First-principles data

Calculations on a substitutional Ga atom in diamond (C) (charge 0, spin 1/2, about C3v symmetry, nucleus: C with 3 C at 1.50 to 1.52 Å and 1 Ga at 1.78 Å, 2.92 Å from the atom with the most spin, mean of 3 alike) with DD-PBE0 on HSE06 geometries yield a ¹³C isotropic hyperfine parameter a_iso of 1.48 MHz, a b(¹³C) (where A∥ = a + 2b) of 4.75 MHz and an integrated spin magnetization in the atom's Voronoi volume of 0.034 electrons. With r2SCAN on HSE06 geometries, we obtain for Ru at the Si position in 4H-SiC (4H polytype, charge -1, spin 1/2, on the hexagonal site of Si, about Cs symmetry, nucleus: C with 4 Si at 1.88 to 1.90 Å, 4.77 Å from the atom with the most spin) (remark: in a test radical the isotropic part was over 25% off the all-electron value) a ¹³C isotropic hyperfine parameter a_iso of 16.5 MHz and a b(¹³C) (where A∥ = a + 2b) of 1.27 MHz. Calculations on Cl at the O position next to C at the O position in sapphire (Al2O3) (charge 0, spin 1/2, about C1 symmetry, nucleus: C with 4 Al at 1.90 to 1.97 Å, part of the defect and with the most spin) with r2SCAN on HSE06 geometries (remark: in a test radical the isotropic part was over 25% off the all-electron value) yield a ¹³C isotropic hyperfine parameter a_iso of 91.6 MHz and a b(¹³C) (where A∥ = a + 2b) of 66.7 MHz.